Computed values

When gaseous RhCp(CO)(N2) (name: carbonyl(cyclopentadienyl)(dinitrogen)rhodium) is calculated with ωB97M-V//ωB97X-D3(BJ), the carbon 2p content of the orbital vacated by vertical electron removal is 49 %, the rhodium 4d content of the orbital vacated by vertical electron removal is 39 %, the nitrogen 2p content of the orbital vacated by vertical electron removal is 6 %, the oxygen 2p content of the orbital vacated by vertical electron removal is 4 % and the RMS radius of the orbital vacated by vertical ionization is 2.0 angstrom.

We ran ωB97M-V//ωB97X-D3(BJ) on gaseous Zr(vinyl)4 (name: tetravinylzirconium) and found that its carbon 2p content of the orbital vacated by vertical electron removal is 63 %, its hydrogen 1s content of the orbital vacated by vertical electron removal is 18 %, its zirconium 5s content of the orbital vacated by vertical electron removal is 10 %, its carbon 2s content of the orbital vacated by vertical electron removal is 6 % and its RMS radius of the orbital vacated by vertical ionization is 2.5 angstrom.

When gaseous AlMe2(CH2SiMe3) (name: dimethyl(trimethylsilylmethyl)aluminium) is calculated with ωB97M-V//ωB97X-D3(BJ), the carbon 2p content of the orbital vacated by vertical electron removal is 80 %, the aluminum 3p content of the orbital vacated by vertical electron removal is 7 %, the silicon 3p content of the orbital vacated by vertical electron removal is 4 %, the hydrogen 1s content of the orbital vacated by vertical electron removal is 4 % and the RMS radius of the orbital vacated by vertical ionization is 2.1 angstrom.

We ran ωB97M-V//ωB97X-D3(BJ) on gaseous AuMe(PMe3) (name: methyl(trimethylphosphine)gold) and found that its carbon 2p content of the orbital vacated by vertical electron removal is 55 %, its gold 6s content of the orbital vacated by vertical electron removal is 23 %, its gold 5d content of the orbital vacated by vertical electron removal is 10 % and its RMS radius of the orbital vacated by vertical ionization is 1.8 angstrom.

When gaseous CCl2I (name: dichloroiodomethyl radical) is calculated with ωB97M-V//ωB97X-D3(BJ), the carbon 2p content of the orbital vacated by vertical electron removal is 47 %, the chlorine 3p content of the orbital vacated by vertical electron removal is 28 %, the iodine 5p content of the orbital vacated by vertical electron removal is 17 %, the contribution from outside the free atoms' occupied shells to the orbital emptied by vertical ionisation is 5 % and the RMS radius of the orbital vacated by vertical ionization is 1.8 angstrom.

We ran ωB97M-V//ωB97X-D3(BJ) on gaseous AuMe(PF3) (name: methyl(trifluorophosphine)gold) and found that its carbon 2p content of the orbital vacated by vertical electron removal is 54 %, its gold 6s content of the orbital vacated by vertical electron removal is 26 %, its gold 5d content of the orbital vacated by vertical electron removal is 9 % and its RMS radius of the orbital vacated by vertical ionization is 1.6 angstrom.

When gaseous IrCp(cod) (name: (1,5-cyclooctadiene)(cyclopentadienyl)iridium) is calculated with ωB97M-V//ωB97X-D3(BJ), the carbon 2p content of the orbital vacated by vertical electron removal is 70 %, the iridium 5d content of the orbital vacated by vertical electron removal is 21 %, the hydrogen 1s content of the orbital vacated by vertical electron removal is 5 % and the RMS radius of the orbital vacated by vertical ionization is 2.2 angstrom.

When gaseous InMe2(nPr) (name: dimethyl(propyl)indium) is calculated with ωB97M-V//ωB97X-D3(BJ), the carbon 2p content of the orbital vacated by vertical electron removal is 71 %, the indium 5p content of the orbital vacated by vertical electron removal is 11 %, the hydrogen 1s content of the orbital vacated by vertical electron removal is 10 % and the RMS radius of the orbital vacated by vertical ionization is 2.1 angstrom.

When gaseous CClBr2 (name: dibromochloromethyl radical) is calculated with ωB97M-V//ωB97X-D3(BJ), the carbon 2p content of the orbital vacated by vertical electron removal is 46 %, the bromine 4p content of the orbital vacated by vertical electron removal is 31 %, the chlorine 3p content of the orbital vacated by vertical electron removal is 14 %, the contribution from outside the free atoms' occupied shells to the orbital emptied by vertical ionisation is 5 % and the RMS radius of the orbital vacated by vertical ionization is 1.8 angstrom.

We ran ωB97M-V//ωB97X-D3(BJ) on gaseous CH2F (name: fluoromethyl radical) and found that its carbon 2p content of the orbital vacated by vertical electron removal is 80 %, its fluorine 2p content of the orbital vacated by vertical electron removal is 15 % and its RMS radius of the orbital vacated by vertical ionization is 1.2 angstrom.

When gaseous ScHEt2 (name: diethylhydridoscandium) is calculated with ωB97M-V//ωB97X-D3(BJ), the carbon 2p content of the orbital vacated by vertical electron removal is 66 %, the scandium 3d content of the orbital vacated by vertical electron removal is 17 %, the hydrogen 1s content of the orbital vacated by vertical electron removal is 7 %, the carbon 2s content of the orbital vacated by vertical electron removal is 4 %, the contribution from outside the free atoms' occupied shells to the orbital emptied by vertical ionisation is 5 % and the RMS radius of the orbital vacated by vertical ionization is 2.0 angstrom.

When gaseous Y(MeCp)3 (name: tris(methylcyclopentadienyl)yttrium) is calculated with ωB97M-V//ωB97X-D3(BJ), the carbon 2p content of the orbital vacated by vertical electron removal is 98 % and the RMS radius of the orbital vacated by vertical ionization is 2.9 angstrom.

When gaseous SnMe3Ph (name: trimethyl(phenyl)tin) is calculated with ωB97M-V//ωB97X-D3(BJ), the carbon 2p content of the orbital vacated by vertical electron removal is 97 % and the RMS radius of the orbital vacated by vertical ionization is 2.2 angstrom.

When gaseous ZnEt(tBu) (name: (tert-butyl)(ethyl)zinc) is calculated with ωB97M-V//ωB97X-D3(BJ), the carbon 2p content of the orbital vacated by vertical electron removal is 72 %, the hydrogen 1s content of the orbital vacated by vertical electron removal is 17 %, the carbon 2s content of the orbital vacated by vertical electron removal is 5 %, the contribution from outside the free atoms' occupied shells to the orbital emptied by vertical ionisation is 4 % and the RMS radius of the orbital vacated by vertical ionization is 2.3 angstrom.

When gaseous HfCl3(OPh) (name: trichloro(phenoxo)hafnium) is calculated with ωB97M-V//ωB97X-D3(BJ), the carbon 2p content of the orbital vacated by vertical electron removal is 81 %, the oxygen 2p content of the orbital vacated by vertical electron removal is 13 % and the RMS radius of the orbital vacated by vertical ionization is 2.0 angstrom.

We ran ωB97M-V//ωB97X-D3(BJ) on gaseous Al2Me6 (name: trimethylaluminium dimer) and found that its carbon 2p content of the orbital vacated by vertical electron removal is 76 %, its aluminum 3p content of the orbital vacated by vertical electron removal is 11 %, its hydrogen 1s content of the orbital vacated by vertical electron removal is 7 %, its carbon 2s content of the orbital vacated by vertical electron removal is 4 % and its RMS radius of the orbital vacated by vertical ionization is 2.0 angstrom.